First-principles data

H-terminated Si(110) (apart from the reaction site), band of the bend of SiH bonded to Ge and two Si (2 modes per cell) at the reacting site after the step Si2H6(g) → Si2H5* + H* (at two bonded surface atoms (bare Ge and bare Ge)), 1.3 nm² cell by PBEsol (remark: the product may have lower forms) => intensity-weighted mean harmonic frequency 590 cm⁻¹